isolated neutral Ar–Ga atom pair, lowest electronic state found, unrestricted calculation by scalar-relativistic r2SCAN => S² expectation value at an internuclear distance of 3 Å 0.76, S² expectation value at an internuclear distance of 3.25 Å 0.76